Computed values

We ran r2SCAN on an O atom (bonded to 1 In and 3 Zn; 3.08 Å from the defect) at an O vacancy with one H 3.7 Å away (charge -1; as H on metal; the missing O was bonded to 2 In and 2 Zn; the metals nearest to the vacant site are Zn at 1.8 Å, In at 2.0 Å, Zn at 2.3 Å, In at 2.7 Å and In at 3.4 Å) in amorphous mixed oxide of indium, gallium and zinc in the atomic proportions 5:1:6 (remark: such values missed their lab check; a learned potential made the glass; it may ionize in a larger cell; metals trap two of the electrons, and in HSE06 such forms are almost never as stable as charge +1) and found that its ¹⁷O quadrupolar coupling constant C_Q is -1.52 MHz and its η_Q is 0.32.

When an O atom (bonded to 3 In; 2.67 Å from the defect) at an O vacancy with one H 2.1 Å away (charge -1; as H on metal; the missing O was bonded to 3 In and 1 Zn; the metals nearest to the vacant site are In at 1.6 Å, In at 1.8 Å, Zn at 2.4 Å, In at 2.8 Å and In at 3.5 Å) in amorphous mixed oxide of indium, gallium and zinc in the atomic proportions 10:1:1 is calculated with r2SCAN (remark: such values missed their lab check; a learned potential made the glass; it may ionize in a larger cell; metals trap two of the electrons, and in HSE06 such forms are almost never as stable as charge +1), the ¹⁷O quadrupolar coupling constant C_Q is 4.81 MHz and the η_Q is 0.62.

We ran r2SCAN on an O atom (of a hydroxyl; neighbours Zn at 2.11 Å (which has 5 O), Zn at 2.13 Å (4 O), In at 2.32 Å (5 O); H at 0.989 Å; 0.99 Å from the defect) at interstitial H (charge +1; as a hydroxyl; nearest metals Zn at 2.4 Å, Zn at 2.5 Å, Zn at 2.6 Å, In at 2.7 Å and Zn at 3.0 Å) in amorphous indium zinc oxide with an atomic In:Zn ratio of 1:2 (remark: such values missed their lab check; a learned potential made the glass) and found that its ¹⁷O quadrupolar coupling constant C_Q is -4.50 MHz and its η_Q is 0.77.

We ran r2SCAN on an O atom (bonded to 2 Ga; to 1 In and 2 Ga without the defect; 1.99 Å from the defect) at interstitial H (charge -1; as a hydroxyl; nearest metals Zn at 2.5 Å, Ga at 2.5 Å, Ga at 2.6 Å, Zn at 2.9 Å and Ga at 3.1 Å) in amorphous mixed oxide of indium, gallium and zinc in the atomic proportions 1:2:1 (remark: such values missed their lab check; a learned potential made the glass; it may ionize in a larger cell; metals trap two of the electrons, and in HSE06 such forms are almost never as stable as charge +1; includes a lasting rearrangement of the glass) and found that its ¹⁷O quadrupolar coupling constant C_Q is -5.91 MHz and its η_Q is 0.17.

We ran r2SCAN on an O atom (bonded to 4 Zn; 3.51 Å from the defect) at an O vacancy (charge +2; the missing O was bonded to 4 Zn; nearest metals Zn at 2.1 Å, Zn at 2.4 Å, Zn at 2.5 Å, Zn at 2.5 Å and Zn at 3.0 Å) in amorphous gallium zinc oxide with an atomic Ga:Zn ratio of 1:5 (remark: such values missed their lab check; a learned potential made the glass) and found that its ¹⁷O quadrupolar coupling constant C_Q is -1.24 MHz and its η_Q is 0.70.

We ran r2SCAN with semicore states on an O atom (bonded to 2 In and 2 Ga at 1.89 to 2.56 Å) in amorphous indium gallium oxide with an atomic In:Ga ratio of 2:1 (pristine structure from quench run 7) (remark: such values missed their lab check; a learned potential made the glass) and found that its ¹⁷O quadrupolar coupling constant C_Q is -1.19 MHz.

We ran LAK on r2SCAN geometries on an O atom (bonded to 2 In, 1 Ga and 1 Zn at 1.86 to 2.19 Å) in amorphous mixed oxide of indium, gallium and zinc in the atomic proportions 4:1:1 (pristine structure from quench run 7) (remark: such values missed their lab check; a learned potential made the glass) and found that its ¹⁷O quadrupolar coupling constant C_Q is 2.72 MHz.

When an O atom (bonded to 3 In and 1 Zn; 3.65 Å from the defect) at an O vacancy (charge +2; the missing O was bonded to 3 In and 1 Zn; nearest metals Zn at 2.1 Å, In at 2.4 Å, In at 2.5 Å, In at 2.6 Å and In at 3.1 Å) in amorphous In-Zn oxide (In:Zn = 5:1) is calculated with LAK on r2SCAN geometries (remark: such values missed their lab check; a learned potential made the glass; the sign means little, as η is near 1), the ¹⁷O quadrupolar coupling constant C_Q is 3.47 MHz.

We ran r2SCAN on an O atom (bonded to 1 In and 2 Ga; 3.76 Å from the defect) at interstitial H (charge -1; as a hydroxyl; nearest metals Zn at 2.2 Å, In at 2.4 Å, In at 2.6 Å, In at 2.8 Å and Ga at 3.3 Å) in amorphous In-Ga-Zn oxide (In:Ga:Zn = 2:3:1) (remark: such values missed their lab check; a learned potential made the glass; metals trap two of the electrons, and in HSE06 such forms are almost never as stable as charge +1) and found that its ¹⁷O quadrupolar coupling constant C_Q is 5.02 MHz and its η_Q is 0.35.

We ran HSE06 on r2SCAN geometries on an O atom (bonded to 3 In; 2.55 Å from the defect) at an O vacancy with one H 3.6 Å away (charge -1; as H on metal; the missing O was bonded to 3 In and 1 Ga; the metals nearest to the vacant site are Ga at 1.3 Å, In at 1.7 Å, In at 2.6 Å, In at 2.6 Å and In at 3.7 Å) in amorphous indium gallium oxide with an atomic In:Ga ratio of 3:1 (remark: such values missed their lab check; a learned potential made the glass; metals trap two of the electrons, and in HSE06 such forms are almost never as stable as charge +1) and found that its ¹⁷O quadrupolar coupling constant C_Q is 6.14 MHz.

When an O atom (bonded to 1 Ga and 3 Zn; 2.81 Å from the defect) at an O vacancy with one H 4.0 Å away (charge -1; as H on metal; the missing O was bonded to 2 Ga and 2 Zn; the metals nearest to the vacant site are Ga at 1.3 Å, Zn at 1.8 Å, Zn at 2.1 Å, Zn at 3.2 Å and Zn at 3.4 Å) in amorphous Ga-Zn oxide (Ga:Zn = 1:1) is calculated with HSE06 on r2SCAN geometries (remark: such values missed their lab check; a learned potential made the glass; metals trap two of the electrons), the ¹⁷O quadrupolar coupling constant C_Q is 2.66 MHz.

We ran LAK on r2SCAN geometries on an O atom (bonded to 2 In and 1 Ga; 3.50 Å from the defect) at an O vacancy with one H 4.3 Å away (charge +1; as H on metal; the missing O was bonded to 2 In and 1 Ga; the metals nearest to the vacant site are Ga at 1.9 Å, In at 2.4 Å, In at 2.9 Å, Zn at 3.3 Å and Zn at 4.0 Å) in amorphous InGaZnO4 of low density (4.75 g/cm³) (remark: such values missed their lab check; a learned potential made the glass) and found that its ¹⁷O quadrupolar coupling constant C_Q is 4.47 MHz.

We ran r2SCAN with semicore states on an O atom (bonded to 1 In and 2 Ga at 1.85 to 2.15 Å) in amorphous mixed oxide of indium, gallium and zinc in the atomic proportions 1:3:2 (pristine structure from quench run 6) (remark: such values missed their lab check; a learned potential made the glass) and found that its ¹⁷O quadrupolar coupling constant C_Q is 4.91 MHz.

When an O atom (bonded to 2 Ga and 1 Zn at 1.83 to 1.97 Å) (the higher in coupling of 2 such) in amorphous gallium zinc oxide with an atomic Ga:Zn ratio of 2:1 (pristine structure from quench run 4) is calculated with r2SCAN with semicore states (remark: such values missed their lab check; a learned potential made the glass), the ¹⁷O quadrupolar coupling constant C_Q is 5.84 MHz.

We ran LAK on r2SCAN geometries on an O atom (bonded to 1 In and 2 Ga at 1.88 to 2.21 Å) in amorphous indium gallium oxide with an atomic In:Ga ratio of 1:2 (pristine structure from quench run 6) (remark: such values missed their lab check; a learned potential made the glass) and found that its ¹⁷O quadrupolar coupling constant C_Q is 5.87 MHz.

We ran LAK on r2SCAN geometries on an O atom (bonded to 1 In, 2 Ga and 1 Zn at 1.89 to 2.32 Å) in amorphous mixed oxide of indium, gallium and zinc in the atomic proportions 2:1:3 (pristine structure from quench run 3) (remark: such values missed their lab check; a learned potential made the glass) and found that its ¹⁷O quadrupolar coupling constant C_Q is -1.73 MHz.

When an O atom (bonded to 1 In and 2 Ga; 3.73 Å from the defect) at interstitial H (charge +1; as a hydroxyl; nearest metals Ga at 2.4 Å, Zn at 2.5 Å, In at 2.6 Å, In at 2.8 Å and Zn at 3.4 Å) in amorphous mixed oxide of indium, gallium and zinc in the atomic proportions 1:4:1 is calculated with r2SCAN (remark: such values missed their lab check; a learned potential made the glass), the ¹⁷O quadrupolar coupling constant C_Q is 4.23 MHz and the η_Q is 0.53.

When an O atom (bonded to 3 Ga; 2.60 Å from the defect) (the lower in coupling of 2 such) at an O vacancy with one H 2.4 Å away (charge -1; as H on metal; the missing O was bonded to 2 Ga and 1 Zn; the metals nearest to the vacant site are Ga at 1.5 Å, Zn at 1.7 Å, Ga at 2.1 Å, Ga at 2.6 Å and Ga at 2.9 Å) in amorphous gallium zinc oxide with an atomic Ga:Zn ratio of 5:1 is calculated with r2SCAN (remark: such values missed their lab check; a learned potential made the glass; metals trap two of the electrons), the ¹⁷O quadrupolar coupling constant C_Q is 6.09 MHz and the η_Q is 0.08.

When an O atom (bonded to 3 In and 1 Zn at 2.01 to 2.19 Å) in amorphous indium zinc oxide with an atomic In:Zn ratio of 2:1 (pristine structure from quench run 4) is calculated with LAK on r2SCAN geometries (remark: such values missed their lab check; a learned potential made the glass), the ¹⁷O quadrupolar coupling constant C_Q is 1.22 MHz.

We ran r2SCAN with semicore states on an O atom (bonded to 2 In and 1 Ga at 1.82 to 2.22 Å) in amorphous In-Ga-Zn oxide (In:Ga:Zn = 3:2:1) (defect-free, quenched sample 6) (remark: such values missed their lab check; a learned potential made the glass) and found that its ¹⁷O quadrupolar coupling constant C_Q is 5.60 MHz.

When an O atom (bonded to 1 In, 2 Ga and 1 Zn; 3.89 Å from the defect) at interstitial H (charge +1; as a hydroxyl; nearest metals In at 2.5 Å, Ga at 2.5 Å, In at 2.6 Å, In at 2.7 Å and Zn at 2.8 Å) in amorphous mixed oxide of indium, gallium and zinc in the atomic proportions 3:1:2 is calculated with HSE06 on r2SCAN geometries (remark: such values missed their lab check; a learned potential made the glass), the ¹⁷O quadrupolar coupling constant C_Q is 3.11 MHz.

When an O atom (bonded to 2 In and 1 Ga; 3.80 Å from the defect) at an O vacancy (charge 0; the missing O was bonded to 2 In and 2 Ga; nearest metals In at 2.0 Å, Ga at 2.0 Å, Ga at 2.4 Å, In at 2.9 Å and In at 3.4 Å) in amorphous In-Ga oxide (In:Ga = 1:1) is calculated with r2SCAN (remark: such values missed their lab check; a learned potential made the glass), the ¹⁷O quadrupolar coupling constant C_Q is 5.63 MHz and the η_Q is 0.23.

We ran r2SCAN with semicore states on an O atom (bonded to 1 In and 2 Zn at 1.92 to 2.05 Å) in amorphous mixed oxide of indium, gallium and zinc in the atomic proportions 1:1:4 (pristine structure from quench run 6) (remark: such values missed their lab check; a learned potential made the glass; the sign means little, as η is near 1) and found that its ¹⁷O quadrupolar coupling constant C_Q is -4.73 MHz.

We ran r2SCAN with semicore states on an O atom (bonded to 1 Ga and 2 Zn at 1.82 to 1.98 Å) in amorphous Ga-Zn oxide (Ga:Zn = 1:2) (defect-free, quenched sample 6) (remark: such values missed their lab check; a learned potential made the glass; the sign means little, as η is near 1) and found that its ¹⁷O quadrupolar coupling constant C_Q is 4.99 MHz.

We ran LAK on r2SCAN geometries on an O atom (bonded to 4 Zn; 3.88 Å from the defect) at interstitial H (charge +1; as a hydroxyl; nearest metals Zn at 2.3 Å, Zn at 2.3 Å, Zn at 2.6 Å, Zn at 2.6 Å and Zn at 2.7 Å) in amorphous In-Zn oxide (In:Zn = 1:5) (remark: such values missed their lab check; a learned potential made the glass) and found that its ¹⁷O quadrupolar coupling constant C_Q is -2.05 MHz.

When an O atom (bonded to 1 Ga and 2 Zn; 3.19 Å from the defect) at an O vacancy holding one H (charge +1; as H on metal; the missing O was bonded to 1 Ga and 2 Zn; nearest metals Zn at 1.8 Å, Ga at 1.8 Å, Ga at 2.8 Å, Zn at 2.9 Å and Zn at 3.4 Å) in amorphous mixed oxide of indium, gallium and zinc in the atomic proportions 1:3:6 is calculated with r2SCAN (remark: such values missed their lab check; a learned potential made the glass), the ¹⁷O quadrupolar coupling constant C_Q is 5.16 MHz and the η_Q is 0.29.

We ran HSE06 on r2SCAN geometries on an O atom (bonded to 3 In and 1 Ga; to 2 In and 1 Ga without the defect; 2.16 Å from the defect) at an O vacancy (charge +2; the missing O was bonded to 1 In and 2 Ga; nearest metals Ga at 1.7 Å, Ga at 2.2 Å, In at 2.3 Å, Zn at 3.1 Å and In at 3.3 Å) in amorphous mixed oxide of indium, gallium and zinc in the atomic proportions 2:1:1 (remark: such values missed their lab check; a learned potential made the glass; includes a lasting rearrangement of the glass) and found that its ¹⁷O quadrupolar coupling constant C_Q is -1.42 MHz.

We ran LAK on r2SCAN geometries on an O atom (bonded to 2 In and 2 Ga; to 1 In and 2 Ga without the defect; 3.22 Å from the defect) at an O vacancy holding one H (charge -1; as H on metal; the missing O was bonded to 1 In and 2 Ga; nearest metals Ga at 1.8 Å, In at 2.1 Å, Ga at 2.1 Å, Ga at 3.4 Å and Ga at 3.6 Å) in amorphous indium gallium oxide with an atomic In:Ga ratio of 1:5 (remark: such values missed their lab check; a learned potential made the glass; metals trap two of the electrons, and in HSE06 such forms are almost never as stable as charge +1) and found that its ¹⁷O quadrupolar coupling constant C_Q is -3.60 MHz.

When an O atom (bonded to 2 Ga and 1 Zn; 2.77 Å from the defect) at an O vacancy holding two H (charge 0; as two H on metals; the missing O was bonded to 4 In; nearest metals In at 2.1 Å, In at 2.2 Å, In at 2.4 Å, In at 2.6 Å and In at 3.8 Å) in amorphous mixed oxide of indium, gallium and zinc in the atomic proportions 3:1:1 is calculated with HSE06 on r2SCAN geometries (remark: such values missed their lab check; a learned potential made the glass; the structure isn't a minimum in HSE06), the ¹⁷O quadrupolar coupling constant C_Q is 4.08 MHz.